Computed values

- TlGaSe2, sheet: HSE06@PBE calculated direct band gap 1.556 eV
- Al1 Mn1 Rh1 Ta1 (F-43m, no. 216): PBE calculated direct band gap 0.284 eV
- Al1 Ga1 In1 N3 (P3m1, no. 156), +1.5% biaxial strain in the (0001) plane: HSE06@PBE calculated direct band gap 1.894 eV
- HZO (P4/mmm, no. 123), at 8 GPa: PW91 calculated direct band gap 3.425 eV